DFT results

| Formula | Space group | Method | Remark | Result | measured |
|---|---|---|---|---|---|
| Co1 Mn1 Ni3 | I4mm, No. 107 | HSEsol | - | density of states N(E) averaged over approximately EF ± 0.2 eV 0.239 states/eV per atom; spin polarisation near the Fermi level -14.48 %; largest local magnetic moment (spin contribution) 3.862 Bohr magnetons | - |
| CdSb2 | P-3m1 | PET-MAD-S 1.6 (machine-learned potential) | - | Debye temperature from elastic wave velocities 181.4 K | - |
| C1 Fe2 La1 Zn2 | P4/mmm, No. 123 | DFT-r2SCAN | doubtful: the cell is unstable against strain in DFT | C11 120.4 GPa; C12 184.1 GPa; C13 66.92 GPa; C33 174.3 GPa; C44 75.45 GPa | - |
| SiO2 | P-3m1 | r2SCAN+D3(BJ) | - | strong-absorption onset (α = 10 μm⁻¹) 8.696 eV; reflectance at 589 nm 6.666 %; refractive index at a wavelength of 589 nm 1.696; extinction coefficient k at 589 nm 0.000; refractive index at a wavelength of 193 nm 1.827; extinction coefficient k at 193 nm 0.000 | SiO2 (quartz): refractive index = 1.544 (at 589 nm, single tabulated index) |